Compound, Space group, Case, Theory, Distance between Er and its nearest neighbor Se in the +1 charge state [angstrom], Er dopant offset from the lattice site at q = +1 [angstrom]
α-GeSe, -, Er substituting for Ge, HSE06, 2.83, 0.58
ordered Mg0.25Zn0.75Se, P-43m, "substitutional Er impurity at the Mg site (Er_Mg), atomically ordered alloy", HSE06, 2.68, 0.01